[TM] full-Heusler FeCo₂Sn: DOS within ~0.2 eV of E_F = 0.824 states/eV per atom, average Fermi velocity = 2.703 10⁵ m/s, spin polarization ratio near the Fermi energy = -61.62 %, highest spin magnetic moment among all atomic sites = 3.004 μB
[PBEsol] RhGeO₄ in Cmmm, No. 65: DOS within ~0.2 eV of E_F = 0.481 states/eV per atom, polycrystalline shear modulus in the Voigt-Reuss-Hill approximation = 109.2 GPa, VRH-averaged elastic modulus E = 285.5 GPa, ν_VRH = 0.307, aggregate compressional wave velocity V_P = 7.656 km s⁻¹, polycrystalline transverse sound velocity = 4.042 km s⁻¹
[SCAN] HfSnS₂Te₂ in P3m1, No. 156, uniaxial strain ε = +3% along [112̄0]: DOS within ~0.2 eV of E_F = 0.176 states/eV per atom
[PBEsol] Pt3Se2 in R32: DOS within ~0.2 eV of E_F = 0.363 states/eV per atom, polycrystalline shear modulus in the Voigt-Reuss-Hill approximation = 28.45 GPa, VRH-averaged elastic modulus E = 79.89 GPa, elastic stiffness constant C11 = 200.5 GPa, elastic stiffness constant C12 = 132.4 GPa, elastic stiffness constant C13 = 89.88 GPa
[HISS] Zr₂Ni₂Sn in Cmmm, No. 65: DOS within ~0.2 eV of E_F = 0.415 states/eV per atom
[v2-sregTM] Hf₂TaNbC₄ in Cmmm, No. 65: DOS within ~0.2 eV of E_F = 0.282 states/eV per atom
[PBEsol] TaTiN in P-3m1: DOS within ~0.2 eV of E_F = 0.294 states/eV per atom, polycrystalline shear modulus in the Voigt-Reuss-Hill approximation = 134.8 GPa, VRH-averaged elastic modulus E = 341.0 GPa, elastic stiffness constant C11 = 447.7 GPa, elastic stiffness constant C12 = 133.5 GPa, elastic stiffness constant C13 = 138.8 GPa
[r2SCAN] La₂AgIn₃ in P3m1, No. 156: DOS within ~0.2 eV of E_F = 0.163 states/eV per atom